* Sr<sub>3</sub>Ag<sub>4</sub>Si<sub>2</sub> (C2/m): r2SCAN meta-GGA average distance from the Ag site to its 3 nearest neighbors 2.652 angstrom